- silicon carbide in Pmma, no. 51, aluminum at the silicon position (next to 4 C), on 1 of 16 sublattice sites: GGA-PBEsol a-axis length 3.007 Å, unit cell dimension b 3.118 Å, cell parameter along the c axis 9.136 Å, ⟨d_NN⟩ (dopant site, 4-fold coordination) 1.968 Å, relative change in mean atomic volume 0.858 %
- MgZnI4 in P2/m, no. 10, free-standing 2D crystal, 1-layer-thick film: r²SCAN+D3(BJ) avg. NN distance r_NN 2.869 Å, thickness d from the bottommost to the topmost atom 3.327 Å, a-axis length 4.092 Å, unit cell dimension b 7.110 Å
- SO6I2 in C2/c, no. 15, free-standing 2D crystal, thickness of 2 layers: PBE+D3(BJ) E_vac − E_CBM 5.30 eV
- PdPt3Ge2Si2 in Pm, no. 6: GGA-PBEsol mean interatomic distance between platinum and its 10 nearest neighbouring atoms 2.695 Å, mean interatomic distance between palladium and its 10 nearest neighbouring atoms 2.705 Å
- TiVO4 in Cmmm, no. 65, (010) slab, film thickness 12.9 Å: r²SCAN magnetization M 0.17 μB per atom
- rock-salt lead selenide, (110) slab, film thickness 13.2 Å: RPBE (remark: doubtful: it includes the strain energy of another functional's geometry) surface energy γ 0.16 J/m2
- Ag3In in Cmmm, no. 65, (110) biaxial strain, ε_∥ = +0.5%: optB88-vdW D(E) averaged from about 0.4 eV below to about 0.4 eV above E_F 0.294 states/eV per atom
- TiPdCdZn in Pmm2, no. 25: GGA-PBEsol bulk modulus K 126 GPa
- TaNbO5 in P1: r²SCAN+D3(BJ)-ATM (remark: doubtful: it includes the strain energy of another functional's geometry) formation energy -2.93 eV atom⁻¹
- Ti9Se2 in Pbam, no. 55, (010) slab, film thickness 15.3 Å: GGA-PBEsol avg. NN distance r_NN 2.628 Å, separation of the film's two opposite outermost atomic planes 13.82 Å, closest atom–atom distance 2.565 Å
- Hg2In in I4/mmm, no. 139: PET-OMat-S (machine-learned potential) formation energy -0.01 eV atom⁻¹
- orthorhombic iridium monosilicide, (100) slab, film thickness 8.4 Å: r²SCAN+SOC D(E) averaged from about 0.2 eV below to about 0.2 eV above E_F 0.633 states/eV per atom
- Sc2GaN3 in Immm: vdW-DF2 calculated largest energy gap near the Fermi level 0.974 eV, calculated HOMO-LUMO energy gap ΔE_HL 0.974 eV
- CdSiCTe in P3m1: GGA-PBEsol D(E) averaged from about 0.2 eV below to about 0.2 eV above E_F 0.278 states/eV per atom, average Fermi velocity 3.437 10⁵ m/s
- InAlPSb in R3m, no. 160, (11-20) slab, film thickness 6.4 Å: GGA-PBEsol E_vac − E_CBM 4.81 eV
- ScCu2InO4 in P-3m1, no. 164, neutral oxygen vacancy defect (site 2 of 2), relative to the pure elements, supercell of 32 atoms: DFT-LDA E_form 4.45 eV